Simulation summary

| formula | space group | functional | remark | energy of mixing from AgCu2Al4 and AgCu2In4 in the I4mm structure [meV/atom] |
|---|---|---|---|---|
| AgCu$_2$Al$_2$In$_2$ | #38 | PET-OMat-S (machine-learned potential) | doubtful: the cell and its end members may not have kept one structure | 70.62 |